Computed values

Ag₄SiGeS₆ (No. 8), at 8 GPa / TPSS / mh* (harmonic average over directions) 0.865 m_0
TiCoBi (No. 216) / PBEsol / mh* (harmonic average over directions) 0.667 m_0 / Hill shear modulus 59.85 GPa / isotropic Young's modulus in the Voigt–Reuss–Hill (VRH) scheme 156.8 GPa / elastic stiffness constant C11 247.1 GPa / elastic stiffness constant C12 83.27 GPa
SbGaCl6 (C2) / rev-vdW-DF2 / mh* (harmonic average over directions) 2.305 m_0 / median photon energy of the optical transitions 5.807 eV
Sr2Y2O5 (P4/mmm) / LDA (VWN) (remark: doubtful) / mh* (harmonic average over directions) 1.222 m_0
Al₄GaNP₄ (No. 44), uniaxially strained by +2% along [001], zero transverse strain / PBEsol / mh* (harmonic average over directions) 0.428 m_0 / strain energy Es 2.850 meV/atom / axial stress under uniaxial loading (tensile positive) 2.620 GPa
K₄Mg₂SnSi (No. 38) / mBEEF / mh* (harmonic average over directions) 1.095 m_0
Al4PAs3 (Amm2) / PBEsol / mh* (harmonic average over directions) 0.255 m_0 / Hill shear modulus 40.94 GPa / isotropic Young's modulus in the Voigt–Reuss–Hill (VRH) scheme 104.1 GPa / Hill-averaged Poisson ratio 0.271 / Vickers hardness HV from an empirical formula 6.181 GPa
carbon dioxide (No. 136) / rVV10 (remark: doubtful) / mh* (harmonic average over directions) 3.226 m_0